Relaxed structures from a DFT study of randomly placed Nb atoms on Mo sites in Mo (Im-3m); 6.0 per 100 lattice sites

They can include metastable forms, forms that only their symmetry keeps from distorting, and reference structures, such as a clean host or a free molecule. Many lattices were held, and may come from another functional. Learned potentials proposed many of the starting structures, and made any amorphous part.

A periodic cell (188 Mo and 12 Nb atoms), relaxed in PBEsol with the lattice free:
200
Lattice="-3.1246 -6.2604 -12.5192 3.1353 -12.5137 6.2535 -14.1105 -1.558 4.7036" pbc="T T T"
Mo -4.693 -7.814 -10.95
Mo -6.275 -9.374 -9.371
Mo -3.116 -9.373 -9.369
Mo -6.249 -6.269 -9.372
Mo -3.122 -6.262 -9.391
Mo -1.544 -14.068 -7.821
Mo -7.826 -10.941 -7.818
Mo -4.689 -10.941 -7.812
Mo -1.554 -10.948 -7.819
Mo -14.097 -7.809 -7.812
Mo -10.958 -7.818 -7.826
Mo -7.828 -7.823 -7.819
Mo -4.696 -7.819 -7.82
Mo -1.562 -7.826 -7.826
Mo -4.694 -4.707 -7.819
Mo -6.262 -15.64 -6.258
Mo -3.108 -15.628 -6.267
Mo -3.121 -12.506 -6.259
Mo -9.394 -9.385 -6.262
Mo -6.264 -9.382 -6.255
Mo -3.129 -9.387 -6.253
Mo -12.548 -6.264 -6.267
Mo -9.386 -6.268 -6.267
Mo -6.26 -6.262 -6.252
Mo -3.13 -6.267 -6.267
Mo -12.52 -12.523 -6.237
Mo -9.404 -12.5 -6.244
Mo -6.247 -12.497 -6.241
Mo -15.676 -9.367 -6.24
Mo -12.519 -9.376 -6.24
Mo -7.832 -17.21 -4.694
Nb -4.693 -17.206 -4.693
Mo -1.551 -17.207 -4.696
Mo -14.092 -14.07 -4.687
Mo -10.966 -14.069 -4.687
Mo -7.833 -14.075 -4.686
Mo -4.695 -14.071 -4.689
Mo -1.556 -14.076 -4.71
Mo -4.696 -10.951 -4.692
Mo -1.563 -10.951 -4.704
Mo -14.095 -10.946 -4.679
Mo -10.959 -10.949 -4.692
Mo -7.829 -10.945 -4.691
Mo -14.103 -7.817 -4.684
Mo -10.966 -7.831 -4.701
Mo -7.83 -7.822 -4.7
Mo -4.699 -7.824 -4.693
Mo -1.567 -7.828 -4.703
Mo -7.823 -4.692 -4.696
Mo -4.7 -4.701 -4.694
Mo -1.568 -4.699 -4.709
Mo 0.018 -12.505 -3.16
Mo -9.397 -18.763 -3.133
Mo -6.275 -18.782 -3.123
Mo 0.021 -15.661 -3.149
Mo -12.529 -15.635 -3.123
Mo -9.403 -15.643 -3.128
Mo -6.282 -15.628 -3.117
Mo -3.131 -15.641 -3.129
Mo -12.532 -12.507 -3.119
Mo -9.4 -12.518 -3.127
Mo -6.272 -12.507 -3.123
Mo -3.147 -12.497 -3.147
Mo -12.54 -9.385 -3.121
Mo -9.403 -9.393 -3.143
Mo -6.264 -9.384 -3.133
Mo -3.129 -9.386 -3.13
Mo 0.003 -9.385 -3.139
Mo -15.673 -6.261 -3.125
Mo -12.551 -6.271 -3.117
Mo -9.39 -6.267 -3.126
Mo -6.265 -6.257 -3.13
Mo -3.145 -6.271 -3.147
Mo -6.268 -3.132 -3.121
Mo -3.147 -3.12 -3.138
Mo -14.098 -20.314 -1.556
Mo -14.092 -17.2 -1.557
Mo -10.967 -17.202 -1.563
Mo -7.835 -17.205 -1.573
Mo -4.696 -17.21 -1.561
Mo -14.102 -14.074 -1.567
Mo -10.966 -14.083 -1.564
Mo -7.834 -14.079 -1.567
Mo -4.714 -14.077 -1.558
Nb -1.577 -14.093 -1.581
Mo -10.979 -10.965 -1.576
Mo -7.821 -10.963 -1.575
Mo -14.106 -10.945 -1.557
Mo -4.701 -10.947 -1.568
Mo -1.575 -10.934 -1.586
Mo -14.112 -7.817 -1.564
Mo -10.994 -7.823 -1.586
Mo -7.81 -7.818 -1.59
Mo -4.694 -7.823 -1.567
Mo -1.562 -7.829 -1.577
Mo -14.105 -4.697 -1.561
Mo -10.983 -4.679 -1.565
Mo -7.824 -4.676 -1.57
Mo -4.711 -4.694 -1.566
Nb -1.57 -4.69 -1.573
Mo -1.571 -1.552 -1.562
Mo -12.539 -18.761 0.007
Mo -3.142 -15.66 0.016
Mo 0.017 -15.67 0.002
Mo -12.536 -15.638 -0.002
Mo -9.412 -15.63 -0.012
Mo -6.258 -15.629 -0.01
Mo -12.543 -12.514 0
Mo -9.404 -12.517 0
Mo -6.271 -12.513 0
Mo -3.155 -12.503 0.009
Nb 0.014 -12.51 0.004
Mo -12.553 -9.384 0.009
Nb -9.403 -9.388 0
Mo -6.254 -9.387 -0.004
Mo -3.135 -9.388 -0.011
Mo -0.001 -9.384 -0.014
Mo -12.549 -6.252 0
Mo -6.265 -6.253 -0.004
Mo -3.155 -6.284 -0.004
Mo 0.025 -6.28 -0.004
Nb -9.404 -6.247 0.004
Mo -9.405 -3.119 0.006
Mo -6.276 -3.128 0.004
Mo -3.164 -3.108 0.004
Mo 0.017 -3.097 0
Mo -1.574 -7.815 1.549
Mo -10.973 -17.201 1.567
Nb -7.832 -17.206 1.56
Mo -10.965 -14.076 1.559
Mo -7.833 -14.071 1.559
Mo -4.703 -14.074 1.569
Mo -1.575 -14.096 1.583
Mo 1.583 -14.097 1.572
Mo -10.983 -10.965 1.575
Mo -7.823 -10.96 1.576
Mo -4.705 -10.951 1.558
Mo -1.593 -10.95 1.564
Mo -14.101 -7.827 1.553
Mo -10.993 -7.823 1.594
Mo -7.815 -7.818 1.591
Mo -4.697 -7.821 1.554
Mo -14.103 -4.679 1.551
Mo -10.981 -4.677 1.577
Mo -7.822 -4.676 1.58
Mo -4.71 -4.69 1.569
Nb -1.57 -4.688 1.575
Mo -7.838 -1.564 1.571
Mo -4.706 -1.568 1.569
Mo -12.519 -15.649 3.12
Mo -9.407 -15.634 3.14
Mo -6.255 -15.623 3.137
Mo -12.526 -12.494 3.111
Mo -9.399 -12.512 3.126
Mo -6.268 -12.508 3.125
Mo -3.142 -12.523 3.13
Mo -0.002 -12.52 3.137
Mo -12.54 -9.385 3.136
Mo -9.412 -9.386 3.144
Mo -6.283 -9.395 3.124
Mo -3.131 -9.403 3.109
Nb 0.001 -9.384 3.125
Mo -12.542 -6.269 3.125
Mo -9.393 -6.26 3.136
Mo -3.135 -6.253 3.134
Mo 0.02 -6.256 3.144
Mo -6.279 -6.243 3.121
Mo -12.552 -3.114 3.128
Mo -9.396 -3.105 3.127
Mo -6.274 -3.127 3.132
Mo -10.966 -14.09 4.685
Mo -7.817 -14.078 4.684
Mo -4.694 -14.074 4.696
Mo -1.568 -14.083 4.696
Mo -4.703 -10.955 4.69
Mo -1.575 -10.964 4.701
Mo 1.58 -10.957 4.707
Mo -10.977 -10.933 4.685
Mo -7.826 -10.934 4.688
Mo -10.966 -7.821 4.71
Mo -7.842 -7.815 4.709
Nb -4.704 -7.818 4.695
Mo -1.57 -7.807 4.706
Nb -10.964 -4.686 4.706
Mo -7.828 -4.685 4.703
Mo -3.143 -12.524 6.245
Mo -9.406 -15.646 6.262
Mo -12.525 -12.508 6.262
Nb -9.397 -12.511 6.263
Mo -6.263 -12.512 6.257
Mo 0.014 -12.516 6.251
Mo -12.529 -9.366 6.252
Mo -9.407 -9.376 6.266
Mo -6.284 -9.39 6.275
Mo -12.543 -6.256 6.284
Mo -10.977 -14.087 7.845
Mo -7.823 -14.076 7.837
Mo -10.974 -10.934 7.841
Mo -7.823 -10.927 7.837
Mo -9.403 -12.506 9.405

A periodic cell (188 Mo and 12 Nb atoms), relaxed in PBEsol with the lattice free:
200
Lattice="0.0123 -6.2599 -12.5326 -12.5292 -6.2532 3.1421 -6.2618 12.5141 -6.2573" pbc="T T T"
Mo -6.252 6.241 -18.766
Mo -7.8 4.692 -17.213
Mo -9.366 -0.002 -15.651
Mo -6.247 0.007 -15.652
Mo -3.124 0.004 -15.655
Mo -6.244 3.13 -15.653
Mo -6.248 6.257 -15.651
Mo -15.641 -0.011 -15.63
Nb -12.506 -0.003 -15.641
Mo -12.524 3.129 -15.631
Mo -9.369 3.119 -15.638
Mo -17.213 -1.566 -14.073
Mo -14.094 -1.574 -14.069
Mo -10.938 -1.568 -14.069
Mo -7.817 -1.55 -14.09
Mo -4.688 -1.547 -14.089
Mo -17.215 1.566 -14.066
Mo -14.088 1.578 -14.066
Mo -10.936 1.575 -14.062
Mo -7.813 1.567 -14.089
Mo -4.685 1.566 -14.089
Mo -10.951 4.696 -14.068
Mo -7.814 4.694 -14.083
Mo -4.685 4.689 -14.095
Nb -6.273 -6.252 -12.524
Mo -3.091 -6.252 -12.52
Mo -12.538 -6.237 -12.506
Mo -9.392 -6.236 -12.502
Mo -15.644 -3.125 -12.521
Mo -12.515 -3.125 -12.516
Mo -9.393 -3.114 -12.522
Mo -6.267 -3.102 -12.515
Mo -3.11 -3.106 -12.518
Mo -15.651 0 -12.51
Mo -12.516 0.002 -12.506
Mo -9.383 0.003 -12.52
Mo -6.252 0.008 -12.523
Mo -3.121 0.006 -12.529
Mo -15.648 3.127 -12.517
Mo -12.518 3.132 -12.511
Mo -9.388 3.126 -12.516
Mo -6.256 3.126 -12.526
Mo -6.267 6.241 -12.539
Mo -9.389 6.252 -12.519
Mo -14.088 -7.807 -10.95
Mo -14.084 -4.689 -10.955
Mo -1.548 -4.69 -10.954
Mo -10.953 -1.562 -10.951
Mo -7.821 -1.559 -10.961
Mo -4.688 -1.554 -10.958
Mo -1.558 -1.566 -10.967
Mo -17.218 1.565 -10.956
Mo -7.819 1.563 -10.959
Mo -4.689 1.561 -10.964
Mo -14.088 4.692 -10.954
Mo -10.956 4.685 -10.956
Mo -7.827 4.682 -10.958
Mo -4.69 4.68 -10.972
Mo -7.82 7.801 -10.967
Mo -10.956 -7.802 -10.942
Mo -7.833 -7.82 -10.938
Nb -4.67 -7.826 -10.938
Mo -10.959 -4.683 -10.949
Mo -7.84 -4.675 -10.939
Mo -4.675 -4.669 -10.942
Mo -14.084 -1.562 -10.947
Mo -14.081 1.565 -10.949
Mo -10.951 1.562 -10.949
Mo -12.526 -9.368 -9.37
Mo -9.379 -9.369 -9.374
Mo -9.394 -6.252 -9.381
Mo -12.52 -6.25 -9.384
Mo -6.266 -6.239 -9.366
Mo -3.105 -6.243 -9.372
Mo -15.652 -3.129 -9.391
Mo -12.519 -3.127 -9.388
Mo -9.387 -3.129 -9.396
Mo -6.256 -3.119 -9.387
Mo -3.123 -3.126 -9.398
Mo -15.641 -0.01 -9.399
Mo -12.517 -0.003 -9.386
Mo -9.388 -0.001 -9.395
Mo -6.257 -0.003 -9.395
Mo -3.127 -0.005 -9.402
Mo -15.638 3.141 -9.395
Mo -12.516 3.122 -9.39
Mo -9.392 3.126 -9.389
Mo -6.27 3.108 -9.407
Mo -9.395 6.244 -9.393
Mo -6.279 6.246 -9.394
Mo -12.527 6.25 -9.398
Mo -6.262 9.383 -9.376
Mo -10.956 -7.815 -7.818
Mo -7.825 -7.818 -7.819
Mo -14.088 -4.692 -7.823
Mo -10.956 -4.689 -7.827
Mo -7.823 -4.693 -7.821
Mo -4.69 -4.69 -7.826
Mo -1.562 -4.695 -7.837
Mo -14.082 -1.568 -7.824
Mo -10.955 -1.564 -7.833
Mo -7.823 -1.567 -7.835
Mo -4.69 -1.567 -7.836
Mo -1.558 -1.567 -7.841
Nb -17.214 1.561 -7.821
Mo -14.077 1.557 -7.816
Mo -10.955 1.557 -7.828
Mo -7.827 1.56 -7.833
Mo -4.692 1.55 -7.834
Mo -17.209 4.685 -7.833
Mo -14.094 4.681 -7.835
Mo -10.943 4.671 -7.839
Mo -7.829 4.688 -7.825
Nb -4.694 4.686 -7.828
Mo -10.955 7.809 -7.829
Mo -7.814 7.805 -7.805
Mo -12.52 -9.383 -6.258
Mo -12.521 -6.253 -6.258
Mo -9.389 -6.259 -6.26
Mo -6.255 -6.254 -6.256
Mo -15.641 -3.144 -6.267
Mo -12.518 -3.127 -6.264
Mo -9.393 -3.133 -6.266
Mo -6.265 -3.127 -6.265
Mo -3.132 -3.129 -6.275
Mo -0.001 -3.123 -6.285
Mo -15.627 -0.004 -6.254
Mo -12.516 -0.006 -6.266
Mo -9.39 -0.001 -6.275
Mo -6.256 -0.006 -6.275
Mo -3.13 -0.001 -6.279
Mo -12.517 3.111 -6.257
Mo -9.393 3.127 -6.258
Mo -6.273 3.115 -6.254
Mo -3.12 3.115 -6.255
Mo -15.645 6.245 -6.266
Nb -12.515 6.249 -6.262
Mo -9.38 6.25 -6.256
Mo -9.37 9.371 -6.257
Mo -15.64 3.133 -6.239
Mo -6.271 6.268 -6.242
Mo -6.25 9.382 -6.246
Mo -10.957 -7.818 -4.699
Mo -14.085 -4.693 -4.696
Mo -10.958 -4.699 -4.705
Mo -7.831 -4.695 -4.699
Mo -4.709 -4.708 -4.714
Mo -14.088 -1.565 -4.693
Mo -10.97 -1.577 -4.717
Mo -7.814 -1.574 -4.715
Mo -4.707 -1.557 -4.721
Mo -1.566 -1.562 -4.726
Mo -17.217 1.569 -4.675
Mo -14.086 1.556 -4.683
Mo -10.969 1.571 -4.708
Mo -7.819 1.578 -4.714
Mo -4.699 1.563 -4.71
Mo -1.581 1.578 -4.718
Mo -17.212 4.679 -4.667
Mo -14.107 4.664 -4.685
Mo -10.93 4.669 -4.687
Mo -7.819 4.696 -4.687
Mo -4.697 4.695 -4.685
Mo -14.105 7.843 -4.686
Mo -10.928 7.834 -4.681
Mo -7.813 7.819 -4.684
Mo -4.694 7.825 -4.685
Mo -6.265 -0.006 -3.156
Mo -3.125 -0.002 -3.152
Mo -12.527 -6.259 -3.139
Mo -9.396 -6.26 -3.139
Mo -12.535 -3.142 -3.145
Mo -9.381 -3.15 -3.137
Mo -6.265 -3.136 -3.141
Nb -3.135 -3.138 -3.134
Mo -15.653 0.015 -3.104
Mo -12.546 0.01 -3.138
Nb -9.39 0.013 -3.142
Mo -15.66 3.13 -3.115
Mo -12.531 3.123 -3.118
Mo -9.396 3.142 -3.123
Mo -3.132 3.149 -3.138
Mo -6.275 3.152 -3.139
Mo -10.952 -4.691 -1.582
Mo -7.833 -4.692 -1.581
Mo -14.106 -1.558 -1.552
Mo -7.832 -1.588 -1.561
Mo -4.695 -1.567 -1.571
Mo -14.102 1.566 -1.554
Mo -7.837 1.596 -1.56
Nb -4.687 1.589 -1.577
Mo -1.574 1.582 -1.553
Nb -10.982 -1.567 -1.548
Mo -1.554 -1.571 -1.544
Mo -10.981 1.588 -1.545
Nb -12.534 -6.265 -0.005
Mo -12.553 -3.113 0.011
Mo -9.377 -3.124 0.013
Mo -6.266 -3.138 -0.008
Nb -10.957 -4.677 1.593

A periodic cell (188 Mo and 12 Nb atoms), relaxed in PBEsol with the lattice free:
200
Lattice="-0.0007 12.5217 6.2613 0.0003 6.2598 -12.5204 -15.667 0.0005 0.0006" pbc="T T T"
Mo -14.087 7.813 -10.969
Mo -10.962 7.824 -10.955
Mo -7.835 7.824 -10.963
Mo -4.704 7.812 -10.959
Mo -1.577 7.811 -10.975
Mo -15.663 6.248 -9.39
Mo -12.531 6.262 -9.389
Mo -9.406 6.259 -9.393
Mo -6.27 6.256 -9.404
Mo -3.132 6.251 -9.397
Nb -15.648 9.375 -9.406
Mo -12.517 9.389 -9.382
Mo -9.403 9.389 -9.391
Mo -6.288 9.382 -9.378
Mo -3.143 9.365 -9.386
Mo -12.523 12.523 -9.385
Mo -6.286 12.536 -9.368
Mo -14.114 4.698 -7.836
Mo -10.958 4.713 -7.835
Mo -7.842 4.687 -7.839
Mo -4.688 4.681 -7.843
Mo -1.567 4.691 -7.823
Mo -14.083 7.808 -7.815
Mo -10.965 7.83 -7.826
Mo -7.845 7.839 -7.839
Mo -4.695 7.832 -7.839
Mo -1.576 7.799 -7.816
Mo -14.063 10.953 -7.817
Mo -10.955 10.952 -7.823
Mo -7.839 10.962 -7.825
Mo -4.72 10.962 -7.812
Nb -1.59 10.953 -7.825
Mo -14.093 14.093 -7.848
Mo -10.947 14.074 -7.838
Mo -7.83 14.087 -7.83
Mo -4.711 14.094 -7.82
Mo -1.585 14.11 -7.848
Nb -12.533 3.128 -6.259
Mo -9.393 3.127 -6.255
Mo -0.007 3.126 -6.253
Mo -12.536 6.27 -6.262
Mo -9.408 6.262 -6.259
Nb -6.267 6.261 -6.27
Mo -3.123 6.255 -6.272
Mo 0 6.251 -6.258
Mo -12.521 9.39 -6.254
Mo -9.402 9.39 -6.262
Mo -6.274 9.401 -6.258
Nb -15.643 12.523 -6.255
Mo -12.517 12.513 -6.261
Mo -9.396 12.521 -6.268
Mo -6.276 12.524 -6.256
Mo -3.17 12.521 -6.254
Mo -6.272 15.649 -6.258
Mo -15.662 15.679 -6.272
Nb -12.524 15.655 -6.26
Mo -9.39 15.658 -6.261
Mo -3.153 15.67 -6.27
Mo -15.652 9.366 -6.239
Mo -3.151 9.374 -6.244
Mo -14.112 4.708 -4.689
Mo -10.957 4.705 -4.686
Mo -7.844 4.681 -4.686
Mo -4.688 4.681 -4.697
Mo -1.564 4.695 -4.7
Mo -14.1 7.826 -4.696
Mo -10.971 7.823 -4.7
Mo -7.848 7.83 -4.683
Mo -4.687 7.843 -4.698
Mo -1.56 7.814 -4.69
Mo -14.085 10.938 -4.671
Mo -10.973 10.938 -4.704
Mo -7.821 10.946 -4.704
Mo -1.581 10.932 -4.667
Mo -4.707 10.961 -4.692
Mo -14.095 14.084 -4.67
Mo -10.959 14.087 -4.696
Mo -7.819 14.102 -4.707
Mo -4.711 14.087 -4.693
Nb -1.584 14.1 -4.679
Mo -14.109 17.229 -4.687
Mo -10.952 17.233 -4.686
Mo -7.83 17.222 -4.698
Mo -4.705 17.217 -4.701
Mo -1.572 17.226 -4.695
Mo -3.104 6.261 -3.157
Mo -15.665 3.131 -3.127
Mo -12.532 3.125 -3.124
Mo -9.401 3.131 -3.125
Mo -6.282 3.111 -3.144
Mo -3.123 3.115 -3.148
Mo -15.658 6.258 -3.134
Mo -12.533 6.261 -3.136
Mo -9.411 6.255 -3.129
Mo -6.296 6.26 -3.148
Mo -15.662 9.384 -3.12
Mo -12.537 9.391 -3.134
Mo -9.406 9.379 -3.128
Mo -6.278 9.407 -3.137
Mo -3.12 9.402 -3.137
Mo -15.653 12.511 -3.101
Mo -12.535 12.516 -3.125
Nb -9.401 12.522 -3.127
Mo -6.264 12.526 -3.127
Mo -3.146 12.514 -3.108
Mo -15.662 15.662 -3.112
Mo -12.531 15.653 -3.128
Mo -9.394 15.662 -3.127
Mo -6.269 15.652 -3.133
Mo -3.147 15.662 -3.117
Mo -14.101 1.565 -1.563
Mo -10.969 1.564 -1.559
Mo -7.836 1.563 -1.566
Mo -4.7 1.551 -1.569
Mo -1.565 1.564 -1.57
Mo -14.108 4.682 -1.579
Mo -10.958 4.681 -1.573
Mo -7.847 4.692 -1.566
Nb -4.701 4.688 -1.569
Mo -1.555 4.692 -1.578
Mo -14.11 7.839 -1.577
Mo -10.955 7.832 -1.577
Mo -7.842 7.823 -1.558
Nb -4.702 7.839 -1.563
Mo -1.559 7.828 -1.563
Mo -14.104 10.96 -1.557
Mo -4.696 10.97 -1.565
Mo -1.564 10.959 -1.551
Mo -14.114 14.074 -1.562
Mo -10.965 14.088 -1.556
Mo -4.699 14.084 -1.56
Mo -10.981 10.945 -1.55
Mo -7.825 10.946 -1.549
Mo -7.816 14.096 -1.55
Mo -1.572 14.088 -1.548
Mo -12.534 0.007 0.001
Mo -9.398 0.005 0
Mo -0.003 0.008 -0.003
Mo -15.661 3.13 -0.015
Mo -12.531 3.123 0.002
Mo -9.406 3.129 0
Mo -6.294 3.1 -0.001
Mo -3.113 3.102 -0.007
Mo -15.661 6.264 -0.01
Nb -12.533 6.261 0.001
Mo -9.406 6.26 0.001
Mo -6.306 6.275 0.017
Mo -3.096 6.274 0.009
Mo -15.665 9.394 0
Mo -12.531 9.4 -0.002
Mo -9.401 9.389 0.003
Mo -6.283 9.415 0.015
Mo -3.123 9.413 0.013
Mo -12.536 12.515 0.005
Mo -9.398 12.516 0.011
Mo -6.265 12.525 0.005
Mo -3.135 12.527 0.008
Mo -0.002 12.517 0.008
Mo -6.266 15.642 -0.004
Mo -3.135 15.65 0
Mo -1.57 4.711 1.539
Mo -14.094 4.696 1.56
Mo -10.952 4.685 1.578
Mo -7.842 4.697 1.565
Nb -4.708 4.693 1.575
Mo -14.114 7.843 1.571
Mo -10.955 7.839 1.574
Mo -7.835 7.83 1.568
Mo -4.698 7.838 1.582
Mo -1.566 7.838 1.56
Mo -14.1 10.957 1.563
Mo -10.966 10.958 1.567
Mo -7.834 10.956 1.57
Mo -4.702 10.962 1.567
Mo -1.569 10.959 1.568
Mo -14.113 14.075 1.582
Mo -10.952 14.075 1.586
Mo -7.827 14.083 1.572
Mo -4.702 14.08 1.563
Mo -1.576 14.09 1.57
Mo -15.653 6.285 3.109
Mo -9.402 6.262 3.131
Mo -3.141 6.291 3.133
Mo -12.536 9.395 3.126
Mo -9.4 9.393 3.127
Mo -6.268 9.396 3.135
Mo -3.133 9.401 3.131
Mo -0.002 9.402 3.119
Mo -15.664 12.524 3.132
Mo -12.533 12.52 3.132
Mo -9.405 12.524 3.133
Mo -6.271 12.518 3.131
Mo -3.133 12.519 3.133
Mo -14.114 10.973 4.684
Mo -10.954 10.967 4.684
Mo -7.828 10.956 4.697
Mo -4.7 10.955 4.696
Mo -1.573 10.966 4.693
Mo -6.268 12.511 6.258
Mo -3.135 12.52 6.261
